Calculated properties

MnPtZn2 (P4/mmm, no. 123), pressurized to 2.5 GPa by BEEF-vdW → computed band gap Eg 0.00 eV
La2Hf2O5Se2 (I4/mmm, no. 139), -1.5% (001) biaxial strain by HSE03 → computed band gap Eg 2.44 eV
C5FeO5 (C2/c, no. 15), pressurized to 4 GPa by DD-r²SCANH → computed band gap Eg 6.22 eV
CaSiF6 (R-3) by optPBE-vdW → computed band gap Eg 7.72 eV
SiO2 (Ia-3d), +1.5% biaxial strain in the (111) plane by HSE → computed band gap Eg 7.34 eV; vs experiment: unstrained SiO2 (quartz, P3121): band gap = 9.0 eV (approximate)
TiCu5As (P4/mmm, no. 123) by HSE → computed band gap Eg 0.00 eV
Mg6Te5Se (C2/m, no. 12), -2.4% axial strain in the [010] direction by LAK → computed band gap Eg 0.88 eV
Hf3TiBi2As2 (P-3m1, no. 164), ordered, space group P-3m1, 50% unlike pairs by GGA-PBEsol → computed band gap Eg 0.00 eV